Compound & Space group & Functional & Result \\
\hline
As$_4$CdIn$_2$Si & I-42m, #121 & r2SCAN + SOC & depth of the split-off band below the valence-band maximum 0.31 eV; spin-splitting energy ΔE (VB) 2 meV; linear-in-k valence-band spin-splitting parameter 0.21 eV Å; conduction-electron spin splitting 0.00 meV \\
GeSi7 & P-43m & r2SCAN + SOC & depth of the split-off band below the valence-band maximum 0.082 eV; spin-splitting energy ΔE (VB) 0.00 meV; conduction-electron spin splitting 0.00 meV \\
ordered Sr$_{0.5}$Ca$_{0.5}$O & P4/mmm, #123 & r2SCAN + SOC & depth of the split-off band below the valence-band maximum 0.076 eV; spin-splitting energy ΔE (VB) 0.00 meV; linear-in-k valence-band spin-splitting parameter 0.00 eV Å; conduction-electron spin splitting 0.00 meV; spin-splitting coefficient α$_{CB}$ 0.00 eV Å \\
AsI$_2$PZn$_4$ & I-4, #82 & r2SCAN + SOC & depth of the split-off band below the valence-band maximum 0.47 eV; spin-splitting energy ΔE (VB) 0.00 meV; conduction-electron spin splitting 0.00 meV \\
CoH$_6$NaRb$_2$ & Fm-3m, #225 & r2SCAN + SOC & depth of the split-off band below the valence-band maximum 0.095 eV; spin-splitting energy ΔE (VB) 0.00 meV; linear-in-k valence-band spin-splitting parameter 0.00 eV Å; conduction-electron spin splitting 0.00 meV; spin-splitting coefficient α$_{CB}$ 0.00 eV Å \\
K$_2$RaSnTe$_4$ & I-42m, #121 & r2SCAN + SOC & depth of the split-off band below the valence-band maximum 0.43 eV; spin-splitting energy ΔE (VB) 1 meV; linear-in-k valence-band spin-splitting parameter 0.07 eV Å; conduction-electron spin splitting 0.00 meV \\
As$_3$Be$_2$Ge$_2$P & C2, #5 & r2SCAN + SOC & depth of the split-off band below the valence-band maximum 0.25 eV; spin-splitting energy ΔE (VB) 4 meV; linear-in-k valence-band spin-splitting parameter 0.30 eV Å; conduction-electron spin splitting 10 meV \\
GeLiMgNa & F-43m, #216 & r2SCAN + SOC & depth of the split-off band below the valence-band maximum 0.18 eV; spin-splitting energy ΔE (VB) 0.00 meV; conduction-electron spin splitting 0.00 meV \\
CsLu$_5$Se$_8$ & C2/m, #12 & r2SCAN + SOC & depth of the split-off band below the valence-band maximum 0.41 eV; spin-splitting energy ΔE (VB) 0.00 meV; linear-in-k valence-band spin-splitting parameter 0.00 eV Å; conduction-electron spin splitting 0.00 meV; spin-splitting coefficient α$_{CB}$ 0.00 eV Å \\
Ba$_2$MgO$_6$Se & Fm-3m, #225 & r2SCAN + SOC & depth of the split-off band below the valence-band maximum 0.019 eV; spin-splitting energy ΔE (VB) 0.00 meV; linear-in-k valence-band spin-splitting parameter 0.00 eV Å; conduction-electron spin splitting 0.00 meV; spin-splitting coefficient α$_{CB}$ 0.00 eV Å \\
AsB$_2$P & I-42d, #122 & r2SCAN + SOC & depth of the split-off band below the valence-band maximum 0.12 eV; spin-splitting energy ΔE (VB) 0.00 meV; conduction-electron spin splitting 0.00 meV \\
CdS$_4$Y$_2$ thiospinel & - & r2SCAN + SOC & depth of the split-off band below the valence-band maximum 0.091 eV; spin-splitting energy ΔE (VB) 0.00 meV; linear-in-k valence-band spin-splitting parameter 0.00 eV Å; conduction-electron spin splitting 0.00 meV; spin-splitting coefficient α$_{CB}$ 0.00 eV Å \\
RbLaS2 & R-3m & r2SCAN + SOC & depth of the split-off band below the valence-band maximum 0.12 eV; spin-splitting energy ΔE (VB) 0.00 meV; linear-in-k valence-band spin-splitting parameter 0.00 eV Å; conduction-electron spin splitting 0.00 meV; spin-splitting coefficient α$_{CB}$ 0.00 eV Å \\
BaSrHgSb2 & Cmc21 & r2SCAN + SOC & depth of the split-off band below the valence-band maximum 0.57 eV; spin-splitting energy ΔE (VB) 31 meV; linear-in-k valence-band spin-splitting parameter 1.1 eV Å; conduction-electron spin splitting 18 meV; spin-splitting coefficient α$_{CB}$ 0.70 eV Å \\
Sc2Se3 & Immm & r2SCAN + SOC & depth of the split-off band below the valence-band maximum 0.43 eV; spin-splitting energy ΔE (VB) 0.00 meV; linear-in-k valence-band spin-splitting parameter 0.00 eV Å; conduction-electron spin splitting 0.00 meV; spin-splitting coefficient α$_{CB}$ 0.00 eV Å \\
Rb2LiIrF6 & Fm-3m & r2SCAN + SOC & depth of the split-off band below the valence-band maximum 0.74 eV; spin-splitting energy ΔE (VB) 0.00 meV; linear-in-k valence-band spin-splitting parameter 0.00 eV Å; conduction-electron spin splitting 0.00 meV; spin-splitting coefficient α$_{CB}$ 0.00 eV Å \\
IK$_2$LuO$_6$ & Fm-3m, #225 & r2SCAN + SOC & depth of the split-off band below the valence-band maximum 0.019 eV; spin-splitting energy ΔE (VB) 0.00 meV; linear-in-k valence-band spin-splitting parameter 0.00 eV Å; conduction-electron spin splitting 0.00 meV; spin-splitting coefficient α$_{CB}$ 0.00 eV Å \\
Na$_2$S$_3$Zr & C2/m, #12 & r2SCAN + SOC & depth of the split-off band below the valence-band maximum 0.11 eV; spin-splitting energy ΔE (VB) 0.00 meV; linear-in-k valence-band spin-splitting parameter 0.00 eV Å; conduction-electron spin splitting 0.00 meV; spin-splitting coefficient α$_{CB}$ 0.00 eV Å \\
ordered In$_{0.25}$Al$_{0.75}$P & P-43m, #215 & r2SCAN + SOC & depth of the split-off band below the valence-band maximum 0.090 eV; spin-splitting energy ΔE (VB) 0.00 meV; conduction-electron spin splitting 0.00 meV \\
BeSiAsP & Cc & r2SCAN + SOC & depth of the split-off band below the valence-band maximum 0.17 eV; spin-splitting energy ΔE (VB) 1 meV; linear-in-k valence-band spin-splitting parameter 0.12 eV Å; conduction-electron spin splitting 7 meV \\
CeRhSb & F-43m, #216 & r2SCAN + SOC & depth of the split-off band below the valence-band maximum 0.017 eV; spin-splitting energy ΔE (VB) 0.00 meV; conduction-electron spin splitting 3 meV \\
Sr3SbCl3 & Pm-3m & r2SCAN + SOC & depth of the split-off band below the valence-band maximum 0.49 eV; spin-splitting energy ΔE (VB) 0.00 meV; linear-in-k valence-band spin-splitting parameter 0.00 eV Å; conduction-band split-off energy 0.007 eV; conduction-electron spin splitting 0.00 meV \\
TaMnIrGa & F-43m & r2SCAN + SOC & depth of the split-off band below the valence-band maximum 0.039 eV; spin-splitting energy ΔE (VB) 0.00 meV; conduction-electron spin splitting 0.00 meV \\
ordered Mg$_{0.5}$Hg$_{0.5}$Te & I-42d, #122 & r2SCAN + SOC & depth of the split-off band below the valence-band maximum 0.78 eV; spin-splitting energy ΔE (VB) 1 meV; linear-in-k valence-band spin-splitting parameter 0.09 eV Å; conduction-electron spin splitting 0.00 meV; spin-splitting coefficient α$_{CB}$ 0.10 eV Å \\
ClLaTe & P4/nmm, #129 & r2SCAN + SOC & depth of the split-off band below the valence-band maximum 0.84 eV; spin-splitting energy ΔE (VB) 0.00 meV; linear-in-k valence-band spin-splitting parameter 0.00 eV Å; conduction-electron spin splitting 0.00 meV; spin-splitting coefficient α$_{CB}$ 0.00 eV Å \\
Ba2HfSnO6 & Fm-3m & r2SCAN + SOC & depth of the split-off band below the valence-band maximum 0.018 eV; spin-splitting energy ΔE (VB) 0.00 meV; linear-in-k valence-band spin-splitting parameter 0.00 eV Å; conduction-electron spin splitting 0.00 meV; spin-splitting coefficient α$_{CB}$ 0.00 eV Å \\
rock salt lithium chloride & Fm-3m, #225 & r2SCAN + SOC & depth of the split-off band below the valence-band maximum 0.13 eV; spin-splitting energy ΔE (VB) 0.00 meV; linear-in-k valence-band spin-splitting parameter 0.00 eV Å; conduction-electron spin splitting 0.00 meV; spin-splitting coefficient α$_{CB}$ 0.00 eV Å \\
Ba$_2$Br$_2$Te & P-3m1, #164 & r2SCAN + SOC & depth of the split-off band below the valence-band maximum 0.68 eV; spin-splitting energy ΔE (VB) 0.00 meV; linear-in-k valence-band spin-splitting parameter 0.00 eV Å; conduction-electron spin splitting 0.00 meV; spin-splitting coefficient α$_{CB}$ 0.00 eV Å \\
ordered In$_{0.75}$Al$_{0.25}$As & P-43m, #215 & r2SCAN + SOC & depth of the split-off band below the valence-band maximum 0.32 eV; spin-splitting energy ΔE (VB) 0.00 meV; conduction-electron spin splitting 0.00 meV \\
BaLiSb & P6$_3$/mmc, #194 & r2SCAN + SOC & depth of the split-off band below the valence-band maximum 0.60 eV; spin-splitting energy ΔE (VB) 0.00 meV; linear-in-k valence-band spin-splitting parameter 0.00 eV Å; conduction-electron spin splitting 0.00 meV; spin-splitting coefficient α$_{CB}$ 0.00 eV Å \\
Sc3SBr4Cl3 & P3m1 & r2SCAN + SOC & depth of the split-off band below the valence-band maximum 0.32 eV; spin-splitting energy ΔE (VB) 0.00 meV; conduction-electron spin splitting 0.00 meV \\
roquesite (copper indium disulfide) & - & r2SCAN + SOC & depth of the split-off band below the valence-band maximum 0.056 eV; spin-splitting energy ΔE (VB) 0.00 meV; conduction-electron spin splitting 0.00 meV; spin-splitting coefficient α$_{CB}$ 0.10 eV Å \\